First-principles data

According to HSE06, aluminium antimonide (#205) has a calculated smallest direct band-gap energy E_g,dir of 0.50 eV. Experiment gives AlSb (zincblende, F-43m) a smallest direct gap of 2.3 eV (0 K, at zone centre).
At the HSE06 level, MoB2O6 (#5) shows a calculated smallest direct band-gap energy E_g,dir of 5.86 eV, a calculated E_g (with SOC) of 5.85 eV, a volumetric mass density of 2.47 g/cm3 and an energy relative to the most stable decomposition products of 50 meV/atom.
According to HSE06, ZnSnSe3 (#20) has a calculated smallest direct band-gap energy E_g,dir of 1.84 eV.
According to r2SCAN+rVV10, BeIn6As4Se4 (#216) has a calculated smallest direct band-gap energy E_g,dir of 1.10 eV.
According to HSE06, Fe2GeS4 (P-42m) has a calculated smallest direct band-gap energy E_g,dir of 2.06 eV. In experiments on Fe2GeS4 (Pnma), the band gap is 1.36 eV (direct).
According to HSE06, Ag2SnCl6 (#162) has a calculated smallest direct band-gap energy E_g,dir of 2.12 eV and a calculated E_g (with SOC) of 1.63 eV.
According to HSE06, Nb2O3F3 (#3) has a calculated smallest direct band-gap energy E_g,dir of 0.83 eV, a volumetric mass density of 3.72 g/cm3 and an energy relative to the most stable decomposition products of 95 meV/atom.
According to HSE06, LiSc(CN2)2 (#12) has a calculated smallest direct band-gap energy E_g,dir of 4.18 eV, a volumetric mass density of 2.40 g/cm3 and an energy relative to the most stable decomposition products of 10 meV/atom.
According to HSE06, Zn4Si8O17(BO3)2 (#1) has a calculated smallest direct band-gap energy E_g,dir of 5.87 eV.
At the HSE06 level, NaNbO2 (#160) shows a calculated smallest direct band-gap energy E_g,dir of 2.48 eV and a calculated E_g (with SOC) of 2.25 eV.
At the HSE06+D3 level, K2TeSe (Pnma) shows a calculated smallest direct band-gap energy E_g,dir of 2.37 eV, a calculated E_g (with SOC) of 2.20 eV, a volumetric mass density of 3.72 g/cm3 and an energy relative to the most stable decomposition products of 8 meV/atom.
At the HSE06 level, Li6C3Cl2 (#61) shows a calculated smallest direct band-gap energy E_g,dir of 3.19 eV, a volumetric mass density of 1.62 g/cm3 and an energy relative to the most stable decomposition products of 51 meV/atom.